Mg-Ti codoped zincblende GaN with 8.33% and 8.33% of the cations replaced, respectively, stress-free, one quasi-random Ga40Mg4Ti4N48 cell | r2SCAN+rVV10 (remark: not checked against measurements) | energy relative to the wurtzite phase 8.0 meV per formula unit
freestanding (011)-oriented monoclinic ZrO2 (P21/c) thin film with a thickness of 8 cation layers, with 5 H2O taken up on each face per 38 Å² cell | one-shot HSE06 on r2SCAN+rVV10 orbitals and geometries (remark: not checked against measurements; some molecules are loosely bound and turn easily; sensitive to the arrangement of H; the k-mesh can miss a band edge) | electron affinity (from the bulk band edge, mean of both faces) 1.27 eV
stack of α-In2Se3-type In2S3 (fourfold side up), α-In2Se3-type In2S3 (fourfold side up) and α-In2Se3-type In2S3 (fourfold side down) (bottom to top) in AcBbA BaCcB CaAbC stacking, sites lettered from the bottom, anions in capitals | r2SCAN+rVV10 (remark: not checked against measurements) | lattice constant (fixed at the lone layer's) 3.868 Å | magnitude of the electrostatic potential step across a lone α-In2Se3-type In2S3 layer on this lattice 1.64 V
c-In2O3, Br_i migration, path: the lowest for long-range travel, charge +1 | r2SCAN (remark: a rival form or path lies close; not checked against measurements) | migration barrier at a hydrostatic volume change of -1.5% 1.116 eV | migration barrier at a hydrostatic volume change of +1.5% 1.092 eV | migration barrier at -2% biaxial strain in the (001) plane in the most favourable orientation 0.941 eV | migration barrier at +2% biaxial strain in the (001) plane in the most favourable orientation 1.013 eV | migration barrier at -1% strain under uniaxial stress along [110] in the most favourable orientation 1.129 eV | migration barrier at +1% strain under uniaxial stress along [110] in the most favourable orientation 1.153 eV
isolated neutral Cl–Zr atom pair, lowest electronic state found, relative to the separate atoms | scalar-relativistic PBE0 (remark: not checked against measurements) | interaction energy (0.6 Å apart) 727.3 eV | interaction energy (0.7 Å apart) 453.6 eV | interaction energy (0.8 Å apart) 292.7 eV | interaction energy (0.9 Å apart) 189.3 eV | interaction energy (1 Å apart) 122.2 eV | interaction energy (1.1 Å apart) 79.32 eV
gas-phase dissociative electron attachment e⁻ + InMe2(iPr) → InMe2 + iPr⁻ | r2SCAN-D4//ωB97X-D3(BJ) (remark: not checked against measurements) | thermochemical threshold energy at 0 K 2.37 eV
the reaction IrCl* → Ir* + Cl* on Al/Ir-terminated IrAl(110) | r2SCAN+rVV10//rev-vdW-DF2 (remark: the same calculation in rev-vdW-DF2 missed its lab check) | activation barrier from the adsorbed reactant 0.66 eV
diamond cubic Si in Fd-3m, complex of a substitutional In impurity and a substitutional As impurity (In_Si–As_Si), in its lowest form at each charge | r2SCAN | relaxation volume (charge 0) 13.6 Å³ | slope of the formation energy with tensile biaxial strain in the (001) plane (charge 0) -104 meV/% | slope of the formation energy with tensile strain under uniaxial stress along [110] (charge 0, minimum over orientations) -51 meV/% | slope of the formation energy with tensile strain under uniaxial stress along [110] (charge 0, maximum over orientations) -47 meV/%
H2 adsorbed at a hydroxylated β-Ga2O3(010) surface with 5.8 singly coordinated and 5.8 bridging OH per nm², coverage 0.73 per nm², intact | r2SCAN+rVV10 | net Bader charge on the adsorbate 0.01 e | vacuum level shift on adsorption -0.02 eV
A15 Zr3Au in Pm-3n, r2SCAN structure | r2SCAN + SOC + Boltzmann transport with a constant relaxation time (remark: the same calculation in r2SCAN missed its lab check on Hall coefficients for a constant mean free path; the mean Hall coefficient's sign depends on the scattering that is assumed) | ordinary weak-field Hall coefficient at 295 K (negative if electron-like) -1.11 ×10⁻¹⁰ m³/C
gaseous AsH(OMe), name: hydrido(methoxo)arsenic | ωB97X-D3(BJ) | zero-point energy 1.333 eV | lowest harmonic wavenumber 93 cm-1 | highest harmonic wavenumber 3137 cm-1
reaction Ru(cyclo[C(CHCH3)CHCHCHCH])(EtCp)* → Ru(EtCp)* + cyclo[C(CHCH3)CHCHCHCH]* on Ru(10-11) | RPBE//rev-vdW-DF2 (remark: close to its periodic image, so may depend on the cell's size; no saddle, and the path may rise further) | energy of the proposed path's top above the adsorbed reactant 1.08 eV
WC-type NbN | RPBE + Boltzmann transport with electron-phonon scattering (remark: the same calculation in r2SCAN missed its lab check on Hall coefficients for a constant mean free path) | ordinary weak-field Hall coefficient at 295 K (negative if electron-like) (field along a) 81.6 ×10⁻¹⁰ m³/C | ordinary weak-field Hall coefficient at 295 K (negative if electron-like) (field along c) 54.9 ×10⁻¹⁰ m³/C | ordinary weak-field Hall coefficient at 295 K (negative if electron-like) (averaged over directions) 72.7 ×10⁻¹⁰ m³/C | phonon-limited Hall mobility at 295 K (from the means over directions) 190 cm²/(V s)
wurtzite AlN with Ca on 18.8% of the cation sites and compensating vacancies on 6.25% of the N sites, stress-free, one quasi-random Al39Ca9N45 cell, single domain | r2SCAN (remark: the same calculation in r2SCAN+rVV10 missed its lab check) | piezoelectric constant d33 8.2 pm/V | piezoelectric constant d31 -3.4 pm/V | piezoelectric constant d15 -3.4 pm/V | piezoelectric constant d33,f of a clamped film (along c) 5.39 pm/V
interstitial H near the interface of a-SiO2 on a-InGaZnO4 (interface model 2), 0.9 Å into the amorphous SiO2 from interface 2, bonded to 1 O at charge +1, bonded to 1 Zn at charge -1 | HSE06 (remark: one site in one model; one charge is only metastable; its depth differs with its charge; this method missed its lab check; includes rebonding) | mass-weighted displacement ΔQ between the charge states (+1/0) 12.7 amu^½ Å
cubic LiPt7 intermetallic in Fm-3m | PBEsol (remark: not checked against measurements) | squared Drude plasma energy 49.8 eV²